PET-OMAD-S (machine-learned potential) predicts that a copper dopant on a lead site (CuPb) in PbSnSSe (R3m) (1/7 substitution) has a ΔE_sub of 0.99 eV. DFT-PBEsol gives intermetallic Ta₃NbBi₄ (C2) a cell volume per atom of 22.7 Å³/atom. r2SCAN+D3(BJ) predicts that a lanthanum dopant on a thorium site (LaTh) in barium thorium bromide (BaThBr₆) (Pmma) (1/4 substitution) has a ΔE_sub of 1.16 eV. DFT-PBEsol predicts that a sheet of Fe2SSe (P4mm) (4 layers) (remark: doubtful) has an average DOS within approximately ±0.2 eV of the Fermi level of 0.629 states/eV per atom. HSE03 predicts that a manganese dopant on a lead site (MnPb) (6-fold site) in rhodium lead selenide (Rh₃Pb₂Se₂) (R-3m) (1/8 substitution) has a net spin magnetisation per cell of 5.07 μ_B and a maximum local spin moment of 4.555 μ_B. PET-OMAD-S (machine-learned potential) gives a neutral vacancy on the scandium sublattice (VSc) in half-Heusler ScPdSb (F-43m) (24-atom supercell, referenced to the pure elements) an E_f of 3.60 eV. PET-OMAD-S (machine-learned potential) predicts that the (110) surface plane of lead cadmium telluride (Pb₄CdTe₅) (I4/m) (7.1 Å thick film) has a surface energy per unit area of 0.29 J m⁻². DFT-PBEsol gives In₂Al₂PAs₃ (Cm) a cell volume per atom of 24.7 Å³/atom.